1. LaZnGa (P63/mmc): GGA-PBEsol volume 22.4 Å³/atom